We ran transition-state theory on r2SCAN+rVV10 on the reaction Zr(NMe2)4 → C8H23N4Zr* + H* (by C-H scission; Zr(NMe2)4 = tetrakis(dimethylamido)zirconium) on clean (110) surface of molybdenum (1.12 nm² supercell, gas pressure 10 Pa) (remark: this method missed its lab check on sticking probabilities; crowded by its periodic images; with estimated vibrations) and found that its log10 of the net rate per site in s⁻¹, ignoring competing reactions (150 °C) is 4.2, its log10 of the net rate per site in s⁻¹, ignoring competing reactions (250 °C) is 4.1, its log10 of the net rate per site in s⁻¹, ignoring competing reactions (350 °C) is 4.1 and its log10 of the net rate per site in s⁻¹, ignoring competing reactions (450 °C) is 4.1.
When the reaction HfCp(NMe2)3 → Hf(C5H5)(NMe2)2* + NMe2* (HfCp(NMe2)3 = (cyclopentadienyl)tris(dimethylamido)hafnium) at a full inhibitor layer of 1,3-dimethylimidazol-2-ylidene (bound by IMe → C5H7N2* + ½ H2; 3.4 per nm²) on clean (110) surface of tungsten (1.48 nm² supercell, gas pressure 10 Pa) is calculated with transition-state theory on r2SCAN+rVV10 (remark: not checked against measurements; from a constrained structure, not a true saddle; the final products' energy is unknown; the inhibitors move aside, over an unknown barrier; with estimated vibrations), the log10 of the net rate per site in s⁻¹, ignoring competing reactions (150 °C) is -64.0, the log10 of the net rate per site in s⁻¹, ignoring competing reactions (250 °C) is -53.2 and the log10 of the net rate per site in s⁻¹, ignoring competing reactions (350 °C) is -45.8.
When the reaction [C2H5S]* + Ru(tmm)(CO)3 → [C2H5S]Ru(tmm)(CO)2* + CO (Ru(tmm)(CO)3 = tricarbonyl(trimethylenemethane)ruthenium) at a full inhibitor layer of ethanethiol (bound by EtSH → C2H5S* + ½ H2; 6.1 per nm²) on bare Cu(111) (1.48 nm² cell, gas at 10 Pa) is calculated with transition-state theory on r2SCAN+rVV10 (remark: not checked against measurements; an upper limit; from a constrained structure, not a true saddle; other bonds change too; the final products' energy is unknown; the true top may be higher; with estimated vibrations), the log10 of the net rate per site in s⁻¹, ignoring competing reactions (150 °C) is -26.6, the log10 of the net rate per site in s⁻¹, ignoring competing reactions (250 °C) is -21.6 and the log10 of the net rate per site in s⁻¹, ignoring competing reactions (350 °C) is -18.1.
When the reaction ethanedithiol → C2H5S2* + H* (by S-H scission; ethanedithiol = 1,2-ethanedithiol) on clean (0001) surface of ruthenium (1.01 nm² supercell, gas pressure 10 Pa) is calculated with transition-state theory on optB88-vdW//r2SCAN+rVV10 (remark: r2SCAN+rVV10 missed its lab check on sticking probabilities; an upper limit; no saddle was found), the log10 of the net rate per site in s⁻¹, ignoring competing reactions (150 °C) is 4.4, the log10 of the net rate per site in s⁻¹, ignoring competing reactions (250 °C) is 4.4, the log10 of the net rate per site in s⁻¹, ignoring competing reactions (350 °C) is 4.3 and the log10 of the net rate per site in s⁻¹, ignoring competing reactions (450 °C) is 4.3.
We ran transition-state theory on optB88-vdW//r2SCAN+rVV10 on the reaction [C4H6O2]H* + RuO4 → [C4H6O2]ORuO2(OH)* at a full inhibitor layer of butanoic acid (bound by nPrCOOH + OH* → C4H7O2* + H2O; 0.7 per nm²) on amorphous SiO2 with a methylated surface, used as a model of SiOCH, having 2.8 Si-CH3 and 1.4 OH per square nanometer (1.45 nm² supercell, gas pressure 10 Pa) (remark: not checked against measurements; one patch of a glass that a learned potential made; the product can fall back, so it assumes a further step that takes 1 s; the slab may have a lower form; with estimated vibrations) and found that its log10 of the net rate per site in s⁻¹, ignoring competing reactions (150 °C) is -5.5, its log10 of the net rate per site in s⁻¹, ignoring competing reactions (250 °C) is -5.8 and its log10 of the net rate per site in s⁻¹, ignoring competing reactions (350 °C) is -6.9.
We ran transition-state theory on optB88-vdW//r2SCAN+rVV10 on the reaction [C6H6N]* + Ru(tmm)(CO)3 → [C6H6N]Ru(tmm)(CO)2* + CO (Ru(tmm)(CO)3 = tricarbonyl(trimethylenemethane)ruthenium) at a full inhibitor layer of aniline (bound by aniline + OH* → C6H6N* + H2O; 4.5 per nm²) on amorphous Al2O3 with 7.2 OH per nm² (1.11 nm² cell, gas at 10 Pa) (remark: not checked against measurements; from a constrained structure, not a true saddle; one patch of a glass that a learned potential made; the final products' energy is unknown; the slab has a lower form; with estimated vibrations) and found that its log10 of the net rate per site in s⁻¹, ignoring competing reactions (150 °C) is -78.6, its log10 of the net rate per site in s⁻¹, ignoring competing reactions (250 °C) is -63.9 and its log10 of the net rate per site in s⁻¹, ignoring competing reactions (350 °C) is -53.9.
When the reaction O-[C3H9Si]* + Hf(MeCp)2Me2 → O-Hf(MeCp)2Me* + [C3H9Si]Me (Hf(MeCp)2Me2 = dimethylbis(methylcyclopentadienyl)hafnium) at a full inhibitor layer of (dimethylamino)trimethylsilane (bound by SiMe3(NMe2) + H* → SiC3H9* + C2H7N; 2.5 per nm²), less one molecule per cell, on a-HfO2 (6.7 OH/nm²) (1.19 nm² supercell, gas pressure 10 Pa) is calculated with transition-state theory on r2SCAN+rVV10 (remark: not checked against measurements; a higher saddle may lie on the way; an unconfirmed saddle; one patch of a glass that a learned potential made; with estimated vibrations), the log10 of the net rate per site in s⁻¹, ignoring competing reactions (150 °C) is -31.3, the log10 of the net rate per site in s⁻¹, ignoring competing reactions (250 °C) is -25.9 and the log10 of the net rate per site in s⁻¹, ignoring competing reactions (350 °C) is -22.2.
When the reaction N-H* + Ru(dmpd)2 → N-Ru(dmpd)* + Hdmpd (Ru(dmpd)2 = bis(2,4-dimethylpentadienyl)ruthenium) at a full inhibitor layer of acetic acid (bound by AcOH + NH2* → C2H3O2* + NH3; 4.3 per nm²) on amorphous Si3N4 with 4.3 NH2 and 4.3 NH per nm² (1.16 nm² cell, gas at 10 Pa) is calculated with transition-state theory on optB88-vdW//r2SCAN+rVV10 (remark: not checked against measurements; a higher saddle may lie on the way; a spectator ligand has slipped on or left its metal; its edge-sharing tetrahedra may be unusually reactive; one patch of a glass that a learned potential made; the slab has a lower form; with estimated vibrations), the log10 of the net rate per site in s⁻¹, ignoring competing reactions (150 °C) is -30.9, the log10 of the net rate per site in s⁻¹, ignoring competing reactions (250 °C) is -25.5 and the log10 of the net rate per site in s⁻¹, ignoring competing reactions (350 °C) is -21.7.
When the reaction C4H9S* → C4H8 + SH* at a full inhibitor layer of butanethiol (bound by BuSH → C4H9S* + ½ H2; 6.1 per nm²) on clean (0001) surface of cobalt (A = 1.47 nm² per cell) is calculated with transition-state theory on rev-vdW-DF2//r2SCAN+rVV10 (remark: r2SCAN+rVV10 missed its lab check on layers' densities and losses; a higher saddle may lie on the way; with estimated vibrations), the log10 of the net rate per site in s⁻¹, ignoring competing reactions (150 °C) is -10.9, the log10 of the net rate per site in s⁻¹, ignoring competing reactions (250 °C) is -6.3, the log10 of the net rate per site in s⁻¹, ignoring competing reactions (350 °C) is -3.1 and the log10 of the net rate per site in s⁻¹, ignoring competing reactions (450 °C) is -0.9.
We ran transition-state theory on optB88-vdW//r2SCAN+rVV10 on the reaction RuCp2 → C10H9Ru* + H* (by C-H scission, on the surface's metal atoms; RuCp2 = bis(cyclopentadienyl)ruthenium) at a full inhibitor layer of bis(dimethylamino)dimethylsilane (bound by SiMe2(NMe2)2 → SiC4H12N* + C2H6N*; 1.1 per nm²) on TiN(100) (clean surface) (1.78 nm² supercell, gas pressure 10 Pa) (remark: not checked against measurements; assumes that the H is carried off; its electronic state is in doubt; with estimated vibrations) and found that its log10 of the net rate per site in s⁻¹, ignoring competing reactions (150 °C) is -12.5, its log10 of the net rate per site in s⁻¹, ignoring competing reactions (250 °C) is -10.1 and its log10 of the net rate per site in s⁻¹, ignoring competing reactions (350 °C) is -8.4.
When the reaction Ru(tmm)(CO)3 → Ru(tmm)(CO)2* + CO (Ru(tmm)(CO)3 = tricarbonyl(trimethylenemethane)ruthenium) at a full inhibitor layer of ethanol (bound by EtOH + OH* → C2H5O* + H2O; 4.1 per nm²) on amorphous TiO2 with 4.1 OH per nm² (1.46 nm² cell, gas at 10 Pa) is calculated with transition-state theory on optB88-vdW//r2SCAN+rVV10 (remark: not checked against measurements; one patch of a glass that a learned potential made; with estimated vibrations), the log10 of the net rate per site in s⁻¹, ignoring competing reactions (150 °C) is -15.1, the log10 of the net rate per site in s⁻¹, ignoring competing reactions (250 °C) is -12.4 and the log10 of the net rate per site in s⁻¹, ignoring competing reactions (350 °C) is -10.5.